Simulation summary

| crystal | symmetry | theory | Rh–Ga nearest-neighbor distance [Å] | Fe–Rh nearest-neighbor distance [Å] |
|---|---|---|---|---|
| FeRh<sub>5</sub>Ga<sub>4</sub> | P4/mmm, No. 123 | DFT-r2SCAN | 2.57 | 2.60 |